[r²SCAN+D3(BJ)-ATM] rutile vanadium dioxide (1 1 0) surface (P4_2/mnm, tetragonal), 9.6 Å thin film: density of electronic states g(E) within roughly 0.2 eV on either side of the Fermi level = 0.359 states/eV per atom, spin polarisation in the vicinity of the Fermi level = 100 %, largest local magnetic moment (spin contribution) = 1.377 Bohr magnetons
[rVV10] TaSn2PtSe8 (Pm, monoclinic), 2D sheet, 1L: density of electronic states g(E) within roughly 0.2 eV on either side of the Fermi level = 0.219 states/eV per atom
[DFT (PBEsol)] La2Pd6B (0001) surface (P-3m1, trigonal), 21.2 Å thin film: density of electronic states g(E) within roughly 0.2 eV on either side of the Fermi level = 0.344 states/eV per atom
[HSEsol] CrAl4, thin (101)-oriented layer, ~12 Å slab cut parallel to {215} of the tetragonal parent structure, with Au occupying the outermost Al sites: density of electronic states g(E) within roughly 0.2 eV on either side of the Fermi level = 0.321 states/eV per atom, spin polarisation in the vicinity of the Fermi level = -18.77 %, largest local magnetic moment (spin contribution) = 3.686 Bohr magnetons
[r²SCAN+SOC] AuAsTe4 (0 1 0) surface (C2/m, monoclinic), 4.2 Å thin film (remark: doubtful): density of electronic states g(E) within roughly 0.2 eV on either side of the Fermi level = 0.576 states/eV per atom
[DFT (PBEsol)] gallium (Cmcm, orthorhombic): density of electronic states g(E) within roughly 0.2 eV on either side of the Fermi level = 0.349 states/eV per atom, average electron speed at the Fermi level = 13.50 10⁵ m/s
[r2SCAN meta-GGA] Mg4Y3Cu2, (001) film, about 8 Å thick (on the ordered crystal's own axes), with Lu for the outermost Y (remark: doubtful): density of electronic states g(E) within roughly 0.2 eV on either side of the Fermi level = 0.626 states/eV per atom
[HSE06 hybrid DFT] Cu (R-3m), (0001) surface, 12.4 Å film: density of electronic states g(E) within roughly 0.2 eV on either side of the Fermi level = 0.249 states/eV per atom
[r²SCAN+SOC] ZrPtGa2 (Pnma), (001) surface, 14.8 Å film: density of electronic states g(E) within roughly 0.2 eV on either side of the Fermi level = 0.424 states/eV per atom
[r2SCAN meta-GGA] Pd6Ge2Sb (10-10) surface (P-62m, hexagonal), 12.3 Å thin film: density of electronic states g(E) within roughly 0.2 eV on either side of the Fermi level = 0.234 states/eV per atom
[DFT-LDA] Mg4Co (0 0 1) surface (C2/c, monoclinic), 3.9 Å thin film: density of electronic states g(E) within roughly 0.2 eV on either side of the Fermi level = 0.801 states/eV per atom, spin polarisation in the vicinity of the Fermi level = -27.83 %, largest local magnetic moment (spin contribution) = 0.894 Bohr magnetons
[DFT (PBEsol)] Ta5Co (Cmmm), (100) surface, 9.1 Å film: density of electronic states g(E) within roughly 0.2 eV on either side of the Fermi level = 0.960 states/eV per atom
[r²SCAN+D3(BJ)-ATM+SOC] La6GeTe3S2 (0 1 0) surface (C2/m, monoclinic), 12.9 Å thin film: density of electronic states g(E) within roughly 0.2 eV on either side of the Fermi level = 0.541 states/eV per atom
[optB86b-vdW] Ti3Fe2Pd (P4/mmm, tetragonal): density of electronic states g(E) within roughly 0.2 eV on either side of the Fermi level = 0.701 states/eV per atom
[vdW-DF-cx] SrRuPb2O6 (0 0 1) surface (P2_1/c, monoclinic), 12.4 Å thin film: density of electronic states g(E) within roughly 0.2 eV on either side of the Fermi level = 0.373 states/eV per atom, spin polarisation in the vicinity of the Fermi level = -35.78 %, largest local magnetic moment (spin contribution) = 1.216 Bohr magnetons
[DFT-LDA] TiPdGe (11-20) surface (P-6m2, hexagonal), 4.3 Å thin film: density of electronic states g(E) within roughly 0.2 eV on either side of the Fermi level = 1.108 states/eV per atom
[DFT-LDA] CaCoMnGe2 (1 0 0) surface (I-4m2, tetragonal), 5.9 Å thin film: density of electronic states g(E) within roughly 0.2 eV on either side of the Fermi level = 0.739 states/eV per atom, largest local magnetic moment (spin contribution) = 2.820 Bohr magnetons
[r²SCAN+SOC] Ca3Pd2Au (P4/mmm, tetragonal) (remark: doubtful): density of electronic states g(E) within roughly 0.2 eV on either side of the Fermi level = 0.378 states/eV per atom
[r²SCAN+SOC] SrAg2SbAs (P4/nmm, tetragonal) (remark: doubtful): density of electronic states g(E) within roughly 0.2 eV on either side of the Fermi level = 0.404 states/eV per atom
[rev-vdW-DF2] Ta4GeSi (1 0 1) surface (P4/mcc, tetragonal), 7.9 Å thin film: density of electronic states g(E) within roughly 0.2 eV on either side of the Fermi level = 0.818 states/eV per atom
[MVS] CaCu3 (R-3m), (11-20) surface, 4.1 Å film (remark: doubtful): density of electronic states g(E) within roughly 0.2 eV on either side of the Fermi level = 0.344 states/eV per atom
[r2SCAN meta-GGA] Sc3ZnAl2 (P4/mmm), (110) surface, 9.3 Å film: density of electronic states g(E) within roughly 0.2 eV on either side of the Fermi level = 0.622 states/eV per atom
[HSE06 hybrid DFT] Sc5Al3 (P4/mmm, tetragonal): density of electronic states g(E) within roughly 0.2 eV on either side of the Fermi level = 0.642 states/eV per atom
[mBEEF] Zr3S (Cmcm): density of electronic states g(E) within roughly 0.2 eV on either side of the Fermi level = 0.549 states/eV per atom
[WC] Pd3Ag4 (Immm), (100) surface, 5.6 Å film (remark: doubtful): density of electronic states g(E) within roughly 0.2 eV on either side of the Fermi level = 0.613 states/eV per atom
[rev-vdW-DF2] CaAu2Al (11-20) surface (R-3m, rhombohedral), 4.5 Å thin film (remark: doubtful): density of electronic states g(E) within roughly 0.2 eV on either side of the Fermi level = 0.343 states/eV per atom
[HISS] TlSe-type InGaSe2 (I4/mcm): density of electronic states g(E) within roughly 0.2 eV on either side of the Fermi level = 0.059 states/eV per atom
[HISS] Y5Ir4Ni (1 1 0) surface (P4/mmm, tetragonal), 7.1 Å thin film: density of electronic states g(E) within roughly 0.2 eV on either side of the Fermi level = 0.416 states/eV per atom
[BEEF-vdW] FePd5, (010) film, about 11 Å thick: density of electronic states g(E) within roughly 0.2 eV on either side of the Fermi level = 0.976 states/eV per atom, spin polarisation in the vicinity of the Fermi level = -34.52 %, largest local magnetic moment (spin contribution) = 3.289 Bohr magnetons
[r²SCAN+rVV10] Ag4Al3 (11-20) surface (R-3m, rhombohedral), 7.2 Å thin film: density of electronic states g(E) within roughly 0.2 eV on either side of the Fermi level = 0.311 states/eV per atom
[AM05] Sc2Cu2In (1 0 0) surface (P4/mbm, tetragonal), 14.3 Å thin film: density of electronic states g(E) within roughly 0.2 eV on either side of the Fermi level = 0.874 states/eV per atom
[r2SCAN meta-GGA] ScPd5Zn4 (P4/mmm), (101) surface, 9.3 Å film (remark: doubtful): density of electronic states g(E) within roughly 0.2 eV on either side of the Fermi level = 0.346 states/eV per atom